DFT results

formula	symmetry	case	theory	remark	result
RuRh₃	Pmmm	-	BEEF-vdW	doubtful	mean Fermi velocity ⟨v_F⟩ 4.121 10⁵ m/s
AgPdAl2	Fm-3m	-	AM05	doubtful	mean Fermi velocity ⟨v_F⟩ 12.65 10⁵ m/s
HfNi₃	Pm3̄m	-	SOGGA	-	mean Fermi velocity ⟨v_F⟩ 1.485 10⁵ m/s; Hill shear modulus 90.89 GPa; VRH-averaged elastic modulus E 237.5 GPa; second-order elastic constant C11 299.5 GPa; second-order elastic constant C12 157.4 GPa; second-order elastic constant C44 107.2 GPa
AgInSn₂	Pmm2	-	v2-sregTM	-	mean Fermi velocity ⟨v_F⟩ 8.969 10⁵ m/s
Sr2AuCu	R3m	-	GGA-PBEsol	doubtful	mean Fermi velocity ⟨v_F⟩ 4.411 10⁵ m/s; ω_p ∥ c 3.795 eV; ρ_0λ along c 20.12 10⁻¹⁶ Ω m²
InSn	P4/mmm	-	WC	doubtful	mean Fermi velocity ⟨v_F⟩ 11.28 10⁵ m/s
NbCu₂	I4/mmm	-	WC	doubtful	mean Fermi velocity ⟨v_F⟩ 5.064 10⁵ m/s
LaNi₂Ge	R3̄m	-	vdW-DF2	-	mean Fermi velocity ⟨v_F⟩ 4.083 10⁵ m/s
PdAuSn2	P-3m1	-	GGA-PBEsol	doubtful	mean Fermi velocity ⟨v_F⟩ 9.378 10⁵ m/s
WMoIrAl	Pmmm	-	r²SCAN	doubtful	mean Fermi velocity ⟨v_F⟩ 3.827 10⁵ m/s
MgTa₂Zr	P4mm	-	r²SCAN	doubtful	mean Fermi velocity ⟨v_F⟩ 2.671 10⁵ m/s; ω_p ∥ c 2.757 eV
Ti (titanium)	P6/mmm	+2.4% uniaxial strain along [1-100], other dimensions held	AM05	-	mean Fermi velocity ⟨v_F⟩ 2.046 10⁵ m/s
LaAlSn	P6̄m2	-	r²SCAN	doubtful	mean Fermi velocity ⟨v_F⟩ 3.334 10⁵ m/s
AgPd	I4₁/amd	-	LAK	doubtful	mean Fermi velocity ⟨v_F⟩ 6.187 10⁵ m/s
MgScIrPt	F4̄3m	-	GGA-PBEsol	-	mean Fermi velocity ⟨v_F⟩ 4.495 10⁵ m/s; Hill shear modulus 33.20 GPa; VRH-averaged elastic modulus E 93.05 GPa; second-order elastic constant C11 163.2 GPa; second-order elastic constant C12 154.1 GPa; second-order elastic constant C44 90.20 GPa
AgCu₂	I4/mmm	-	r²SCAN	doubtful	mean Fermi velocity ⟨v_F⟩ 10.02 10⁵ m/s